Simulation summary

Task: estimate the HSEsol result for Ba16Hf3Ti12SiO48 (I4mm, No. 107).
Answer: magnetic moment 0.00 μB/atom